DFT results

| Formula | Space group | System | Functional | Remark | Result |
|---|---|---|---|---|---|
| m-HfO2 | - | zirconium–oxygen complex (Zr_Hf–O_i), charge 0, at a 3-fold site of O, C1 symmetry, local vibrational mode: the only one, mainly a stretch of O-O | r2SCAN | its lab check passed, but had no case like this | isotope shift of the harmonic wavenumber (¹⁸O in place of ¹⁶O at the defect's O) -25.2 cm-1; isotope shift of the harmonic wavenumber (¹⁸O in place of ¹⁶O at an O 1.48 Å from the defect's O) -26.1 cm-1 |
| monoclinic ZrO2 | P21/c | interstitial Zr, charge +1, spin 1/2, about C1 symmetry, nucleus: Zr with 7 O at 2.13 to 2.44 Å and 2 Zr at 2.57 to 2.76 Å, part of the defect and with the most spin | HSE06 | hardly checked against measurements for such a metal; the orbital term is left out, and may be large; the isotropic part lacks core polarization | axial ⁹¹Zr hyperfine coupling b (A∥ = a + 2b) -18.4 MHz |
| gaseous CoCp(NH3) | - | name: ammine(cyclopentadienyl)cobalt | PBE0-D3(BJ)//ωB97X-D3(BJ) | not checked against measurements | vertical ionization energy 5.65 eV; adiabatic ionization energy 5.66 eV |
| clean Ru(0001) | - | reaction [C6H17N2Si]* + Ru(chd)(CO)3 → [C6H17N2Si]Ru(chd)(CO)2* + CO (Ru(chd)(CO)3 = tricarbonyl(1,3-cyclohexadiene)ruthenium) at a full inhibitor layer of bis(dimethylamino)dimethylsilane (bound by SiMe2(NMe2)2 → SiC6H17N2* + ½ H2; 1.9 per nm²), in-plane cell area 1.57 nm² | optB88-vdW//r2SCAN+rVV10 | not checked against measurements | reaction energy (from the separated reactants to the separated products) 0.85 eV |
| Si(100)(2×1)-H, one H atop each dimer atom | - | etch step (*Si)2(*SiH)SiH + CF2(g) → (*Si)2SiH-CF2-*SiH (CF2 inserting into the Si-Si dimer bond), 1.18 nm² slab cell | rev-vdW-DF2//r2SCAN+rVV10 | r2SCAN+rVV10 missed its lab check on barriers | activation barrier (from the adsorbed state) 0.38 eV; transition-state energy (relative to the separated reactants) 0.24 eV; reverse barrier 2.64 eV; overall barrier (largest rise from any state to a later one) 0.38 eV |
| a single Ir adatom on bare NiSi(010), in the setting Pnma, whose b is the shortest axis | - | including any reaction with the surface | RPBE | the same calculation in r2SCAN+rVV10 missed its lab check; may include a change of the surface itself; it reacts with the surface, and a lower structure may well be missing; the thin slab distorts; the surface is metastable, as it has a lower form | binding energy against the free atom (positive if bound) 7.07 eV |
| native oxide of molybdenum, modeled as amorphous MoO3 with 4.1 OH per nm² | - | reaction SiMe3(NMe2) → SiMe3* + NMe2* (SiMe3(NMe2) = (dimethylamino)trimethylsilane), in-plane cell area 1.46 nm² | r2SCAN+rVV10 | one patch of a glass that a learned potential made | length of the new Si-O bond in the product 1.67 Å; length of the new N-Mo bond in the product 1.91 Å |
| C(CHCH2)CHCHCHCH ring adsorbed on Ir(111) | - | - | rev-vdW-DF2 | - | shortest bond from adsorbate C to surface Ir 2.12 Å; longest C-C bond length within the adsorbate 1.50 Å |
| reaction Al(CH3CH(CH2)CH3)2(EtCp)* → Al(CH3CH(CH2)CH3)2* + (EtCp)* on Al/Co-terminated CoAl(110) | - | - | harmonic transition-state theory on optB88-vdW//rev-vdW-DF2 | the same calculation in rev-vdW-DF2 missed its lab check on barriers | log10 of the backward rate constant in s⁻¹ (300 °C, per site at unit coverages) 5.2; log10 of the reaction probability per collision from the gas (300 °C) 0.0 |
| the reaction cyclo[CH(SiCl3)CHCHCHCH]* → cyclo[CH(SiCl2)CHCHCHCH]* + Cl* on Si-terminated PtSi(011) (axes b < a < c) | - | - | optB88-vdW//rev-vdW-DF2 | not checked against measurements | reaction energy (each species adsorbed separately) -0.96 eV |
| gas-phase dissociation GeCl3(OMe)⁻ → GeCl2(OMe) + Cl⁻ | - | - | ωB97M-V//ωB97X-D3(BJ) | not checked against measurements | dissociation energy at 0 K 1.92 eV |
| amorphous Al2O3 with 7.2 OH per nm² | - | MoCl5 adsorbed on a full inhibitor layer of pivalic acid (bound by tBuCOOH + OH* → C5H9O2* + H2O; 3.6 per nm²), 1.11 nm² cell, gas at 10 Pa | transition-state theory on r2SCAN+rVV10 | not checked against measurements; one patch of a glass that a learned potential made; the slab has a lower form; with estimated vibrations | log10 of the equilibrium fractional coverage by the intact molecule, ignoring reactions (400 °C) -10.4 |